Crystal  Symmetry  System  Method  Calculated band gap [eV]
Y2Cu2Zn  Immm  on the lattice of Y2Pt2Zn  HSE06 hybrid DFT  0.00
RbNaLi2Se2  P4mm  -  PBEsol+D3(BJ)  1.85